Computed values

body-centred cubic molybdenum (100) substrate with a thin melt-quenched TaN coating, surface cell of 159 Å², layer of 44 atoms/nm², ensemble average over 2 samples by r2SCAN (remark: a learned potential made the layer; the bare face reconstructs in this cell) -> d(Mo–N), mean over bonds between added atoms and substrate 2.17 angstrom, d(Mo–Ta), mean over bonds between added atoms and substrate 3.06 angstrom